compound; system; method; remark; result
CsCl-structured RuSi(110) on both sides of 6.7 Cl atoms per square nanometre; lower layer first, close-packed rows parallel; PBEsol; "the same calculation in r2SCAN missed its lab check; an idealized interface; the parted faces rebuild"; work of separation along the weakest cleavage plane 0.82 J/m²
Σ31 (651)[-111] symmetric tilt grain boundary in CsCl-type IrAl; -; RPBE; not checked against measurements; W_sep 2.53 J/m²
the Σ41 (338)[1-10] symmetric tilt grain boundary in bcc W; -; RPBE; not checked against measurements; W_sep 4.74 J/m²
rutile TiO₂ (111)[11̄0] symmetric tilt grain boundary; -; PBEsol; "not checked against measurements; may depend on the cell's size"; W_sep 1.76 J/m²
asymmetric Σ3 (551̄)//(117) tilt boundary about [11̄0] in BCC Mo; -; PBEsol; not checked against measurements; W_sep 5.29 J/m²
(021) twin interface in NiSi (MnP type); -; RPBE; not checked against measurements; W_sep 2.40 J/m²
Σ83 (119)[1-10] symmetric tilt grain boundary in rock-salt HfN; -; RPBE; "not checked against measurements; the cut leaves faces that lie above the crystal's plain ones; may depend on the cell's size"; W_sep 1.80 J/m²
Σ3 [11̄0] tilt ATGB in fcc Ag with (557̄) and (1̄1̄3) terminating planes; -; RPBE; "not checked against measurements; the work of separation may be too high; may not be converged; may depend on the cell's size"; W_sep 0.98 J/m²
the Σ25 (430)[001] symmetric tilt grain boundary in fcc Al; -; RPBE; not checked against measurements; W_sep 1.51 J/m²
(325̄4) twin interface in TaN (WC type); -; r²SCAN; not checked against measurements; W_sep 3.54 J/m²
(433) twin boundary in WSi₂ with the C11b structure; -; PBEsol; not checked against measurements; W_sep 3.66 J/m²
(213̄2) twin boundary of hexagonal close-packed Ru; -; RPBE; not checked against measurements; W_sep 4.11 J/m²
Σ3 (110)/(114)[11̄0] asymmetric tilt GB in B1-TaC; -; PBEsol; "not checked against measurements; the cut leaves faces that lie above the crystal's plain ones"; W_sep 5.30 J/m²
the Σ83 (119)[1-10] symmetric tilt grain boundary in rock-salt ZrN; -; r²SCAN; "not checked against measurements; the cut leaves faces that lie above the crystal's plain ones"; W_sep 1.56 J/m²
Σ57 (445)[1-10] symmetric tilt grain boundary in fcc Rh; -; r²SCAN; not checked against measurements; W_sep 3.68 J/m²
(314̄3) twin interface in MoP (WC type); -; r²SCAN; not checked against measurements; W_sep 2.77 J/m²